* monoclinic La2Nb12O37W3 (C2/m), (20-1) surface plane: r2SCAN work function 2.99 eV